Formula & Case & Functional & Remark & Result \\
\hline
OH-terminated amorphous SiO$_{2}$ (4.1 OH nm⁻²) & band of the O-H stretch of hydrogen-bonded OH bonded to Si (the lower in wavenumber of 2 such; one mode per cell) at the reacting site after the step O-H* + SiMe3Cl → O-SiMe3* + HCl, 1.5 nm² cell & r²SCAN+rVV10 & such values missed their lab check in r2SCAN+rVV10; one small patch, and a learned potential made the glass; the product may have lower forms & band position (harmonic approximation) 3427 cm^-1; harmonic frequency with H replaced by D 2499 cm^-1 \\
Si(100)-(2×1):H with one H bonded to each Si of every dimer & band of the Hf-N stretch of N bonded to two C and Hf (mixed with the rock of CH3 bonded to N; 2 modes per cell) at the reacting site after the step Si-H* + HfCp(NMe2)3 → Si-Hf(C5H5)(NMe2)2* + HNMe2, 1.2 nm² cell & rev-vdW-DF2 & the product may have lower forms & ω$_{harm}$ (intensity-weighted mean) 526 cm^-1 \\